When AlWO4 (C2/m, No. 12) (gap: HSE06, wavelength: 589, thickness: 500) is calculated with r2SCAN with independent particles and HSE06's gap, at long wavelengths, the independent-particle refractive index in the long-wavelength limit is 2.32 and the long-wavelength birefringence in the independent-particle approximation is 0.438.
When Sb16O23 (P-421m) (gap: HSE06, wavelength: 589, thickness: 500) is calculated with r2SCAN with independent particles and HSE06's gap, at long wavelengths, the independent-particle refractive index in the long-wavelength limit is 2.12 and the long-wavelength birefringence in the independent-particle approximation is 0.039.
We ran r2SCAN with independent particles and r2SCAN's gap, at long wavelengths on alpha-NaAsF6 (gap: own, wavelength: 589, thickness: 500) and found that its independent-particle refractive index in the long-wavelength limit is 1.40 and its long-wavelength birefringence in the independent-particle approximation is 0.000.
When GaBr2O4(ClO2) (P1, No. 1) (gap: HSE06, wavelength: 589, thickness: 500) is calculated with r2SCAN with independent particles and HSE06's gap, at long wavelengths, the independent-particle refractive index in the long-wavelength limit is 1.75 and the long-wavelength birefringence in the independent-particle approximation is 0.398.